Computed values

crystal	space group	system	theory	remark	result
Hf5Ru6Sn(001) slab	Immm	t_film = 20.4 Å	DFT-r2SCAN	-	surface energy σ 2.74 J m-2
In2AlAsSb2	Pm	neutral Al-on-As antisite (next to 2 Al and 2 In), 24-atom cell, from the pure elements	PET-OMat-S (machine-learned potential)	-	ΔEf 2.03 eV
Pb3Hg3SeTe5	Cm	-	DFT-r2SCAN	-	electron effective mass 0.31 m_0
Zr8IrPt15Ag8	I-4m2	-	HSEsol	-	average DOS within approximately ±0.4 eV of the Fermi level 0.308 states/eV per atom
K5AuO2Te	P4/mmm	neutral K vacancy (10-fold site), 36-atom cell, from the pure elements	optB86b-vdW	doubtful: it includes the strain energy of another functional's geometry	ΔEf 2.38 eV
Cd2CuP2O8(001) slab	P-1	t_film = 6.5 Å	PBEsol+DMFT	-	theoretical energy gap 3.85 eV
NbMo2S5Se	Cm	sheet, 2 layers	rev-vdW-DF2	-	average DOS within approximately ±0.2 eV of the Fermi level 0.382 states/eV per atom
WSi2C3	P3m1	neutral C vacancy (next to 4 Si), 24-atom cell, from the pure elements	TM	-	ΔEf 1.96 eV
CaLaPt4Sn2	P-6m2	neutral Ca-on-La antisite, 32-atom cell	DFT-PBEsol	-	average DOS within approximately ±0.4 eV of the Fermi level 0.491 states/eV per atom
RuCo2Ni2Al5	Cm	(11-20) surface, 6.1 Å film	HISS	doubtful: it includes the strain energy of another functional's geometry	surface energy σ 2.10 J m-2
Mg2Sn2P3As	C2	-	TM	-	theoretical widest band gap in the vicinity of the Fermi level 1.350 eV; theoretical E_LUMO − E_HOMO 1.350 eV
ZrRhSn	P-62c	-	DFT-r2SCAN	-	average DOS within approximately ±0.4 eV of the Fermi level 0.360 states/eV per atom
InAl3N4	Pm	neutral N vacancy (site 6 of 8), 32-atom cell	DFT-HSE06	doubtful	theoretical widest band gap in the vicinity of the Fermi level 2.841 eV; net spin magnetization integrated over the cell 0.500 μ_B; maximum site-projected spin moment 0.037 μ_B
CaYTeSe	R3m	(11-20) surface, 8.4 Å film	r2SCAN+rVV10	doubtful: it includes the strain energy of another functional's geometry	surface energy σ 0.95 J m-2
Cd2OTe(110) slab	I-42d	t_film = 6.1 Å	DFT-PBEsol	-	surface energy σ 0.43 J m-2
V2TiMoO8	Cmm2	-	DFT-HSE06	doubtful	theoretical energy gap 0.50 eV
Zr6Cu2PN	C2/m	-	PET-OMAD-S (machine-learned potential)	-	G_VRH 51.83 GPa; VRH Young's modulus 136.4 GPa; highest phonon frequency at q = 0 for the cell used in the calculation 510.5 cm^-1; energy relative to the composition-weighted average of Zr3CuN and Zr3CuP in their Cmcm forms 20.17 meV atom⁻¹; Poisson's ratio (Hill) 0.316; polycrystalline longitudinal elastic wave velocity vl 5.323 km s⁻¹
Ga5N2P2As	Imm2	-	PET-MAD-S 1.6+D3(BJ) (machine-learned potential)	without LO-TO splitting	highest-frequency Γ mode without LO–TO splitting 537 cm^-1
moncheite (PtTe2)	-	Pt-site Cd, substituted fraction x = 1/9	DFT-PBEsol	-	substitutional energy 1.24 eV
RuIr3	Pm-3m	neutral B interstitial, 32-atom cell	HISS	-	average DOS within approximately ±0.4 eV of the Fermi level 0.612 states/eV per atom
Sc6P2S3O	P-1	neutral missing Sc atom (next to 2 O, 1 P and 3 S), relative to the pure elements, supercell of 36 atoms	DFT-HSE06	doubtful: it includes the strain energy of another functional's geometry	ΔEf 0.73 eV
Ni3Sn-type Ni3In	-	Ni-site Pt, substituted fraction x = 1/18	DFT-r2SCAN	-	lattice parameter along the a axis 5.323 Å; unit-cell edge length c 4.212 Å; mean distance between the dopant and its 12 nearest neighbours 2.663 Å; volumetric strain based on volume per atom 1.935 %
BaRuP	P4/nmm	(101) surface, 3.7 Å film	r2SCAN+SOC	-	work function Φ 3.52 eV
Pb3P2Se6	P-3	-	DFT-r2SCAN	-	ρ 6.050 g/cc; average nearest-neighbor distance 2.494 Å; lattice parameter along the a axis 7.368 Å; unit-cell edge length c 6.757 Å; average distance between Pb and its 6 nearest neighbours 3.123 Å
V3W3Mo	P-1	-	DFT-r2SCAN	-	average volume per atom 14.7 Å³/atom
CoPt3(11-20) slab	R-3m	t_film = 13.6 Å	DFT-r2SCAN	-	work function Φ 4.95 eV
In5As2P2Sb	P1	-	MACE-MPA-0 (machine-learned potential)	-	polycrystalline longitudinal elastic wave velocity vl 4.045 km s⁻¹; S-wave velocity of the polycrystalline material 2.072 km s⁻¹; elastic-constant Debye temperature TD 223.9 K
Sr4S3(10-11) slab	R-3m	t_film = 10.9 Å	MS0	doubtful: it includes the strain energy of another functional's geometry	surface energy σ 0.88 J m-2
InS	-	freestanding sheet	DFT-r2SCAN	-	electron affinity χ 4.37 eV
MnFeZrSi2	I-4m2	Zr-site Mo, substituted fraction x = 1/5	MACE-MPA-0 (machine-learned potential)	-	substitutional energy 2.33 eV
Cu2HgGeS3Se	Cm	Hg-site In, substituted fraction x = 1/4	HSEsol	-	theoretical widest band gap in the vicinity of the Fermi level 0.591 eV; theoretical E_LUMO − E_HOMO 0.000 eV
VPt2S4Te2	C2/m	freestanding sheet, 2 monolayers	MS0	-	total magnetic moment per atom 0.14 μ_B/atom